Compound & Space group & System & Theory & Remark & Result \\
\hline
ordered Hf$_{0.5}$Zr$_{0.5}$O$_{2}$ & Pc, No. 7 & Ta$_\text{Hf}$–Ga$_\text{Hf}$ pair, polar orthorhombic phase, Hf and Zr in alternate (001) planes, charge +1, spin 1/2, about C1 symmetry, nucleus: O with 1 Ga at 2.02 Å, 1 Zr at 2.35 Å and 1 Hf at 2.37 Å, with the most spin & PBEsol on HSE06 geometries & a lower, rearranged state exists & Fermi contact hyperfine coupling a$_{iso}$ of ¹⁷O -24.8 MHz; ¹⁷O anisotropic hfi parameter (A∥ − a)/2 -85.7 MHz; ¹⁷O quadrupole coupling constant -7.96 MHz; net spin within the atom's Voronoi cell 0.576 electrons \\
alpha-alumina & R$\bar{3}$c, No. 167 & Vac$_\text{O}$–Y$_\text{Al}$ pair, charge +1, spin 1/2, about C1 symmetry, nucleus: O with 4 Al at 1.87 to 1.96 Å, 3.29 Å from the atom with the most spin & HSE & - & Fermi contact hyperfine coupling a$_{iso}$ of ¹⁷O -31.4 MHz; ¹⁷O anisotropic hfi parameter (A∥ − a)/2 -5.94 MHz; ¹⁷O quadrupole coupling constant 2.22 MHz; EFG asymmetry (V$_{xx}$ − V$_{yy}$)/V$_{zz}$ 0.47; net spin within the atom's Voronoi cell 0.051 electrons; atomic s spin population ρ$_{s}$ (PAW sphere) 0.004 electrons \\
hafnon (hafnium silicate) & - & Ge$_\text{Hf}$ center, charge +1, spin 1/2, about C1 symmetry, nucleus: O with 1 Si at 1.67 Å and 1 Hf at 2.16 Å, with the most spin & PBEsol on HSE06 geometries & - & Fermi contact hyperfine coupling a$_{iso}$ of ¹⁷O -20.8 MHz; ¹⁷O anisotropic hfi parameter (A∥ − a)/2 -73.6 MHz; ¹⁷O quadrupole coupling constant -7.00 MHz; net spin within the atom's Voronoi cell 0.481 electrons \\
monoclinic hafnium oxide & - & Se$_\text{O}$ center, charge +1, spin 1/2, on the O site with 3 Hf at a mean 2.08 Å, about C1 symmetry, nucleus: O with 3 Hf at 2.08 to 2.16 Å, 3.02 Å from the atom with the most spin & DD-PBE0 on HSE06 geometries & this charge is never the stable one & Fermi contact hyperfine coupling a$_{iso}$ of ¹⁷O -7.44 MHz; ¹⁷O anisotropic hfi parameter (A∥ − a)/2 -3.98 MHz; ¹⁷O quadrupole coupling constant 1.82 MHz; net spin within the atom's Voronoi cell 0.028 electrons \\
MgO & Fm-3m & Li on Mg's site next to interstitial H, charge -1, spin 1/2, about C3v symmetry, nucleus: O with 1 H at 1.90 Å and 5 Mg at 1.98 to 2.14 Å, 1.9 Å from the atom with the most spin, mean of 3 alike & PBEsol on HSE06 geometries & this charge is never the stable one & Fermi contact hyperfine coupling a$_{iso}$ of ¹⁷O -104 MHz; ¹⁷O anisotropic hfi parameter (A∥ − a)/2 -20.9 MHz; ¹⁷O quadrupole coupling constant 0.58 MHz; net spin within the atom's Voronoi cell 0.131 electrons \\
m-zirconia & - & Ti$_\text{Zr}$–La$_\text{Zr}$ pair, charge 0, spin 1/2, about C1 symmetry, nucleus: O with 3 Zr at 2.05 to 2.18 Å, 2.71 Å from the atom with the most spin & DD-PBE0 on HSE06 geometries & a lower, rearranged state exists & Fermi contact hyperfine coupling a$_{iso}$ of ¹⁷O -3.05 MHz; ¹⁷O anisotropic hfi parameter (A∥ − a)/2 -3.84 MHz; ¹⁷O quadrupole coupling constant -0.59 MHz; net spin within the atom's Voronoi cell 0.021 electrons \\
α-quartz silica & - & Sn$_\text{Si}$–P$_\text{Si}$ pair, charge 0, spin 1/2, about C1 symmetry, nucleus: O with 1 Si at 1.59 Å and 1 Sn at 1.96 Å, 1.96 Å from the atom with the most spin & PBEsol on HSE06 geometries & - & Fermi contact hyperfine coupling a$_{iso}$ of ¹⁷O -59.7 MHz; ¹⁷O anisotropic hfi parameter (A∥ − a)/2 -9.14 MHz; ¹⁷O quadrupole coupling constant -4.78 MHz; net spin within the atom's Voronoi cell 0.060 electrons \\
B4 zinc oxide & - & Rh$_\text{Zn}$ center, charge 0, spin 3/2, about C3v symmetry, nucleus: O with 4 Zn at 1.96 to 1.98 Å, 4.99 Å from the atom with the most spin, mean of 3 alike & DD-PBE0 on HSE06 geometries & - & Fermi contact hyperfine coupling a$_{iso}$ of ¹⁷O -0.86 MHz; ¹⁷O anisotropic hfi parameter (A∥ − a)/2 -0.20 MHz; ¹⁷O quadrupole coupling constant 0.25 MHz; net spin within the atom's Voronoi cell 0.002 electrons \\
monoclinic gallium oxide & - & O$_\text{i}$–Ti$_\text{Ga}$ pair, charge 0, spin 1/2, on the Ga site with 6 O at a mean 2.00 Å, about C1 symmetry, nucleus: O with 3 Ga at 1.84 to 1.93 Å, 2.24 Å from the atom with the most spin & DD-PBE0 on HSE06 geometries & this charge is never the stable one & Fermi contact hyperfine coupling a$_{iso}$ of ¹⁷O -32.0 MHz; ¹⁷O anisotropic hfi parameter (A∥ − a)/2 -16.0 MHz; ¹⁷O quadrupole coupling constant 5.24 MHz; net spin within the atom's Voronoi cell 0.087 electrons \\
hexagonal lanthanum oxide & - & Sn$_\text{La}$ center, charge -2, spin 1/2, about C1 symmetry, nucleus: O with 4 La at 2.34 to 2.58 Å, 3.46 Å from the atom with the most spin & r2SCAN on HSE06 geometries & this charge is never the stable one; in a test radical the isotropic part was over 25% off the all-electron value & Fermi contact hyperfine coupling a$_{iso}$ of ¹⁷O -12.4 MHz; ¹⁷O anisotropic hfi parameter (A∥ − a)/2 -4.48 MHz \\
cubic yttrium oxide & Ia$\bar{3}$, No. 206 & Co$_\text{Y}$ center, charge +2, spin 3, on the Y site with 6 O at a mean 2.28 Å, about C1 symmetry, nucleus: O with 1 Co at 1.83 Å and 3 Y at 2.40 to 2.46 Å, 1.83 Å from the atom with the most spin & DD-PBE0 on HSE06 geometries & a lower, rearranged state exists & Fermi contact hyperfine coupling a$_{iso}$ of ¹⁷O -12.4 MHz; ¹⁷O anisotropic hfi parameter (A∥ − a)/2 -3.30 MHz; ¹⁷O quadrupole coupling constant -3.26 MHz; net spin within the atom's Voronoi cell 0.373 electrons \\
rutile titanium dioxide & - & Cr$_\text{Ti}$ center, charge -1, spin 3/2, about D2h symmetry, nucleus: O with 2 Ti at 1.89 to 1.94 Å and 1 Cr at 1.98 Å, 1.98 Å from the atom with the most spin, mean of 4 alike & r2SCAN on HSE06 geometries & in a test radical the isotropic part was over 25% off the all-electron value & Fermi contact hyperfine coupling a$_{iso}$ of ¹⁷O 0.83 MHz; ¹⁷O anisotropic hfi parameter (A∥ − a)/2 0.97 MHz \\
antiferrodistortive strontium titanate & - & Sc$_\text{Ti}$–Na$_\text{Sr}$ pair, charge -1, spin 1/2, about C1 symmetry, nucleus: O with 2 Ti at 1.90 to 2.08 Å and 2 Sr at 2.64 to 2.67 Å, 2.6 Å from the atom with the most spin & DD-PBE0 on HSE06 geometries & this charge is never the stable one; some of the distortion may be the host's own & Fermi contact hyperfine coupling a$_{iso}$ of ¹⁷O -14.3 MHz; ¹⁷O anisotropic hfi parameter (A∥ − a)/2 -20.2 MHz; ¹⁷O quadrupole coupling constant -2.31 MHz; net spin within the atom's Voronoi cell 0.123 electrons \\
rutile tin dioxide & P4$_{2}$/mnm, No. 136 & Os$_\text{Sn}$ center, charge +3, spin 1/2, about D2h symmetry, nucleus: O with 1 Os at 1.89 Å and 2 Sn at 2.18 to 2.23 Å, 1.89 Å from the atom with the most spin, mean of 4 alike & HSE & - & Fermi contact hyperfine coupling a$_{iso}$ of ¹⁷O -4.07 MHz; ¹⁷O anisotropic hfi parameter (A∥ − a)/2 -9.73 MHz; ¹⁷O quadrupole coupling constant -2.96 MHz; EFG asymmetry (V$_{xx}$ − V$_{yy}$)/V$_{zz}$ 0.79; net spin within the atom's Voronoi cell 0.055 electrons; atomic s spin population ρ$_{s}$ (PAW sphere) 0.001 electrons \\